Simulation summary

HSE06 on r²SCAN geometries predicts that a Zn atom (bonded to 4 O and 1 H; to 4 O without the defect; 1.83 Å from the defect) at interstitial H (charge -1; as H on metal; nearest metals Ga at 1.6 Å, Zn at 1.8 Å, Ga at 2.9 Å, In at 3.0 Å and Ga at 3.2 Å) in amorphous form of InGaZnO4 (remark: such values missed their lab check; a learned potential made the glass; usually not the lowest form at this charge; the sign means little, as η is near 1) has a ⁶⁷Zn NQCC (C_Q) of -20.1 MHz.
HSE06 on r²SCAN geometries predicts that a Zn atom (bonded to 4 O; 3.67 Å from the defect) at an O vacancy holding one H (charge +1; as H on metal; the missing O was bonded to 2 Ga and 1 Zn; nearest metals Ga at 1.7 Å, Zn at 1.8 Å, Ga at 3.0 Å, Zn at 3.5 Å and Zn at 3.5 Å) in non-crystalline Ga-Zn oxide of metal composition Ga:Zn = 1:5 (remark: such values missed their lab check; a learned potential made the glass; includes a lasting rearrangement of the glass) has a ⁶⁷Zn NQCC (C_Q) of 33.0 MHz.
LAK on r²SCAN geometries predicts that a Zn atom (bonded to 5 O at 1.95 to 2.31 Å) in a-In–Ga–Zn–O with cation ratio In:Ga:Zn = 2:1:2 (defect-free, quenched sample 2) (remark: such values missed their lab check; a learned potential made the glass) has a ⁶⁷Zn NQCC (C_Q) of -20.3 MHz.
LAK on r²SCAN geometries predicts that a Zn atom (bonded to 4 O at 1.91 to 2.12 Å) in amorphous In-Ga-Zn oxide (In:Ga:Zn = 1:3:6) (defect-free, quenched sample 1) (remark: such values missed their lab check; a learned potential made the glass) has a ⁶⁷Zn NQCC (C_Q) of 22.3 MHz.
LAK on r²SCAN geometries predicts that a Zn atom (bonded to 4 O; 2.73 Å from the defect) at interstitial H (charge -1; as H on metal; nearest metals In at 1.8 Å, Ga at 2.4 Å, Zn at 2.6 Å, Zn at 2.7 Å and Ga at 3.3 Å) in amorphous In-Ga-Zn oxide (In:Ga:Zn = 1:1:4) (remark: such values missed their lab check; a learned potential made the glass; usually not the lowest form at this charge) has a ⁶⁷Zn NQCC (C_Q) of 28.5 MHz.
HSE06 on r²SCAN geometries gives a Zn atom (bonded to 4 O; 2.50 Å from the defect) at interstitial H (charge +1; as a hydroxyl; nearest metals Zn at 2.4 Å, Zn at 2.5 Å, In at 2.6 Å, Zn at 2.7 Å and Zn at 3.0 Å) in amorphous In-Ga-Zn oxide (In:Ga:Zn = 1:3:2) (remark: such values missed their lab check; a learned potential made the glass) a ⁶⁷Zn NQCC (C_Q) of -21.5 MHz.
r²SCAN with semicore states gives a Zn atom (bonded to 4 O at 1.90 to 2.09 Å) in a-In–Ga–Zn–O with cation ratio In:Ga:Zn = 4:2:3 (defect-free, quenched sample 5) (remark: such values missed their lab check; a learned potential made the glass) a ⁶⁷Zn NQCC (C_Q) of -33.1 MHz.